Simulation summary

With DFT-r2SCAN, we obtain for Sn5CoNa2 [I-42d, tetragonal] a magnetization M of 0.00 μ_B/atom.

With DFT-r2SCAN, we obtain for NbPtLaO6 [F-43m, cubic] a magnetization M of 0.00 μ_B/atom.

With DFT-r2SCAN, we obtain for VScGe [I4/mmm, tetragonal] a magnetization M of 0.00 μ_B/atom.

With r²SCAN+rVV10, we obtain for Mn3Se2S [Cmc2_1, orthorhombic] a magnetization M of 0.00 μ_B/atom.

With DFT-r2SCAN, we obtain for Ga5Rh8Co3 [Pm-3m, cubic] a magnetization M of 0.52 μ_B/atom.

With r²SCAN+rVV10, we obtain for PbTiO4 [P21212] a magnetization M of 0.00 μ_B/atom.

Calculations on Ba2WS5 [P212121] with DFT-r2SCAN yield a magnetization M of 0.00 μ_B/atom.

Calculations on Tc2Ti2Sr3BaO12 [P4/mmm, tetragonal] with DFT-r2SCAN yield a magnetization M of 0.00 μ_B/atom.

Calculations on InAlSn3N4 [P1] with r²SCAN+rVV10 yield a magnetization M of 0.00 μ_B/atom.

Calculations on Fe3Ta [P4/mmm, tetragonal] with DFT-r2SCAN yield a magnetization M of 1.29 μ_B/atom.

With DFT-r2SCAN, we obtain for Sc2AlSi2 [P4/mbm] a magnetization M of 0.00 μ_B/atom.

Calculations on InAuMgS2 [P2_1/m, monoclinic] with r²SCAN+rVV10 yield a magnetization M of 0.00 μ_B/atom.